orthorhombic Sc2TiO5 (001) [No. 63], 5.0-Å-thick slab by MACE-MPA-0 (machine-learned potential) -> specific surface energy 1.37 J/m²
monoclinic ZrTiTe3 (010) [No. 11], 5.7-Å-thick slab by hybrid DFT (HSE06) (remark: doubtful: it includes the strain energy of another functional's geometry) -> specific surface energy 0.54 J/m²
Ti3Pd4In2 [P-3m1], (0001) surface, 8.5 Å film by DFT (r2SCAN) -> specific surface energy 1.86 J/m²
Pb6Se5Te [C2/m], (010) surface, 13.1 Å film by DFT-LDA (remark: doubtful: it includes the strain energy of another functional's geometry) -> specific surface energy 0.52 J/m²
tetragonal Ti3Ge2 (100) [No. 127], 13.5-Å-thick slab by optB86b-vdW (remark: doubtful: it includes the strain energy of another functional's geometry) -> specific surface energy 2.49 J/m²
rhombohedral Mg4NiAu2 (10-10) [No. 166], 3.9-Å-thick slab by r2SCAN+rVV10 -> specific surface energy 1.26 J/m²
Hf2CN [I41/amd], (101) surface, 8.1 Å film by DFT (PBEsol) -> specific surface energy 2.48 J/m²
Ni3P [Cmcm], (001) surface, 9.9 Å film by hybrid DFT (HSE06) (remark: doubtful: it includes the strain energy of another functional's geometry) -> specific surface energy 2.00 J/m²
orthorhombic Cs2PdS2 (100) [No. 36], 3.7-Å-thick slab by r2SCAN+D3(BJ) -> specific surface energy 0.57 J/m²
cubic AgAl (001) [No. 227], 10.0-Å-thick slab by DFT (PBEsol) -> specific surface energy 1.19 J/m²
Sc2In2S [R-3m], (11-20) surface, 7.0 Å film by r2SCAN+SOC -> specific surface energy 0.90 J/m²
monoclinic Mn4GaAl5 (010) [No. 12], 7.9-Å-thick slab by hybrid DFT (HSE06) (remark: doubtful: it includes the strain energy of another functional's geometry) -> specific surface energy 1.28 J/m²
CuInSn2 [P4/mmm], (110) surface, 6.8 Å film by r2SCAN+SOC -> specific surface energy 0.25 J/m²
monoclinic In4AlN5 (010) [No. 8], 6.9-Å-thick slab by PET-MAD-S 1.6 (machine-learned potential) -> specific surface energy 1.56 J/m²
tetragonal Hf2RuGe2 (100) [No. 127], 12.8-Å-thick slab by SevenNet-0 (machine-learned potential) -> specific surface energy 1.63 J/m²
cubic SnTe2 (110) [No. 205], 5.3-Å-thick slab by vdW-DF3-opt2 (remark: doubtful: it includes the strain energy of another functional's geometry) -> specific surface energy 0.27 J/m²
ThAu2Si2 [I4/mmm], (100) surface, 4.3 Å film by DFT (PBEsol) -> specific surface energy 1.31 J/m²
monoclinic YSc2Te4 (001) [No. 12], 6.4-Å-thick slab by r2SCAN+SOC (remark: doubtful: it includes the strain energy of another functional's geometry) -> specific surface energy 0.91 J/m²
hexagonal La3AuAl3Si2 (10-10) [No. 189], 12.5-Å-thick slab by mBEEF (remark: doubtful: it includes the strain energy of another functional's geometry) -> specific surface energy 0.81 J/m²
tetragonal Y5Ag (110) [No. 123], 10.0-Å-thick slab by HSEsol (remark: doubtful: it includes the strain energy of another functional's geometry) -> specific surface energy 0.98 J/m²
Pb3Sn2S5 [C2/m], (100) surface, 10.6 Å film by r2SCAN+rVV10 (remark: doubtful: it includes the strain energy of another functional's geometry) -> specific surface energy 0.60 J/m²
hexagonal Nb (10-10) [No. 194], 4.7-Å-thick slab by vdW-DF3-opt1 (remark: doubtful: it includes the strain energy of another functional's geometry) -> specific surface energy 2.29 J/m² [lab value: Nb (Im-3m): mean surface energy = 2.21 J/m² (at melting point, in vacuum, zero creep)]
tetragonal Nb6VPt (100) [No. 139], 9.1-Å-thick slab by DFT (r2SCAN) -> specific surface energy 2.29 J/m²
Y2Ni2Sn [Immm], (010) surface, 8.3 Å film by DFT (PBEsol) -> specific surface energy 1.39 J/m²